formula  symmetry  system  theory  remark  result
VIrCoAl  F-43m  point defect Va_Al^{0}, 32-atom cell  PBEsol+DMFT  -  long-time d-shell moment in the paramagnet (maximum over sites) 1.079 μ_B; max. instantaneous d moment 1.896 μ_B
La2Pd2Au3  C2/m  -  r2SCAN+SOC  -  electronic DOS in a window of about ±0.2 eV centered on the Fermi energy 0.422 states/eV per atom
La2RuFeSi4  Amm2  (010) face, 6.3 Å film  DFT (PBEsol)  -  magnetic moment per atom 0.12 μB/atom
Sc4GaAl3N8  Cm  point defect Y_Sc (site 4 of 4), 1 in 8  r2SCAN meta-GGA  -  energy of substitution 0.87 eV
ordered MgS0.2Te0.8  I-4m2  -  DFT (PBEsol)  -  electron effective mass 0.20 m_e
MnSn4Te5  I4  (110) face, 20.7 Å film  r2SCAN meta-GGA  not the ground state  ionization energy 4.31 eV
CsRbIn2As2O  Cm  -  MACE-MPA-0 (machine-learned potential)  -  G_VRH 13.39 GPa; Young's modulus E in the Hill approximation 33.56 GPa; highest zone-center phonon frequency of the computed cell 519.5 cm⁻¹; excess enthalpy over a mechanical mixture of C2/m Cs2In2As2O and C2/m Rb2In2As2O 2.820 meV atom⁻¹; polycrystalline Poisson's ratio ν (Hill average) 0.254; polycrystalline longitudinal sound velocity 2.870 km/s
Ca2MgS3  Immm  (100) face, 11.6 Å film  DFT-LDA  doubtful: it includes the strain energy of another functional's geometry  surface formation energy 1.09 J/m^2
Pd4Ga3Ge  R3  point defect Va_Pd^{0} (next to 5 Ga, 2 Ge and 6 Pd), 32-atom cell, from the pure elements  r2SCAN+SOC  doubtful: it includes the strain energy of another functional's geometry  E_f 1.46 eV
ScPdAuZn  F-43m  -  DFT-LDA  -  electronic DOS in a window of about ±0.2 eV centered on the Fermi energy 0.482 states/eV per atom; mean Fermi velocity ⟨vF⟩ 6.876 10⁵ m/s
MoInO4  Cmmm  (010) face, 13.6 Å film  rVV10  -  vacuum work function 4.78 eV
Hf4CuP  P4/mcc  (101) surface, 8.1 Å film  BEEF-vdW  -  vacuum work function 3.83 eV
Sr2OTe  Cmcm  (110) face, 12.2 Å film  HISS  -  ionization energy 4.99 eV
BaSr2Sc2O6  I4/mmm  (101) face, 4.0 Å film  HSEsol  -  calculated minimum direct band gap 4.376 eV
Pt3TeS4Se  -  point defect Te_Se^{0} in a sheet, 36-atom cell  r2SCAN meta-GGA  doubtful  ionization energy 5.56 eV
Li2SrSe2  P-3m1  -  SG4  -  static dielectric constant κ 9.4
OsCd2C6N6  P-31m  point defect Va_Cd^{0}, 30-atom cell  HSE06 hybrid DFT  -  calculated maximum bandgap in the neighbourhood of the Fermi energy 2.494 eV; calculated electronic gap between occupied and empty levels 0.922 eV; net spin magnetic moment per cell 2 μ_B; maximum local spin moment 0.494 μ_B
ZrPdSi  Pnma  point defect Va_Si^{0}, 24-atom cell  r2SCAN meta-GGA  -  average outward movement of the atoms coordinating the defect site -0.036 Å; maximum host-atom displacement 0.100 Å
ordered MoS1.75Te0.25  P3m1  point defect Va_Mo^{0} (site 4 of 4), 36-atom cell  rVV10  doubtful  net spin magnetic moment per cell 0.319 μ_B; maximum local spin moment 0.077 μ_B
In2Al3Ga3Te4S4  Cm  -  DFT-LDA  doubtful: it includes the strain energy of another functional's geometry  ΔEf -0.50 eV/atom
Ti2Ni  -  slab cut parallel to the (101) plane, about 14 Å thick ({310} on the underlying cubic axes), with Nb for the outermost Ti  DFT-LDA  -  electronic DOS in a window of about ±0.2 eV centered on the Fermi energy 0.922 states/eV per atom
InGa5P4As2  Pm  neutral Ga vacancy (site 3 of 5), 24-atom cell, from the pure elements  r2SCAN meta-GGA  -  E_f 3.39 eV
zircon-type ZrSiO4  -  point defect Pd_Zr, 1 in 6  DFT (PBEsol)  -  unit-cell parameter a 6.613 Å; c-axis length 6.007 Å; ⟨dNN⟩ (dopant site, 8-fold coordination) 2.229 Å; relative variation of the volume per atom 0.185 %
TaVMo6  P4/mmm  neutral antisite vanadium on the Mo sublattice (site 2 of 3), 32-atom cell  r2SCAN+SOC  -  electronic DOS in a window of about ±0.4 eV centered on the Fermi energy 0.522 states/eV per atom
Mg3ZnPt6Si2  R3m  -  PET-OMAD-S (machine-learned potential)  -  G_VRH 33.82 GPa; Young's modulus E in the Hill approximation 94.88 GPa; highest zone-center phonon frequency of the computed cell 473.2 cm⁻¹; polycrystalline Poisson's ratio ν (Hill average) 0.403
Ta4MoS10  R3m  V substituting for Ta (site 4 of 4), 8.33% V  r2SCAN meta-GGA  -  maximum local spin moment 1.526 μ_B
SrN6  Fddd  O substituting for N (3-fold site), 1 in 36  HSE06 hybrid DFT  doubtful: the cell isn't fully relaxed  calculated maximum bandgap in the neighbourhood of the Fermi energy 3.079 eV; calculated electronic gap between occupied and empty levels 3.079 eV; net spin magnetic moment per cell 1 μ_B; maximum local spin moment 0.205 μ_B
Co2Pt2Ni3  R-3m  -  PBEsol+DMFT  -  long-time d-shell moment in the paramagnet (maximum over sites) 1.597 μ_B; max. instantaneous d moment 1.894 μ_B
La2NiSn4  Amm2  -  SOGGA  -  electronic DOS in a window of about ±0.2 eV centered on the Fermi energy 0.508 states/eV per atom
Ta2NbRu2Cu  P4mm  (110) face, 6.4 Å film  PET-OMat-S (machine-learned potential)  -  surface formation energy 2.05 J/m^2
MnCo4  I4/m  (110) face, 11.6 Å film  r2SCAN meta-GGA  -  surface formation energy 2.49 J/m^2
Rb2PdBr4Cl2  I4/mmm  (101) surface, 5.9 Å film  PET-OMAD-S (machine-learned potential)  -  surface formation energy 0.06 J/m^2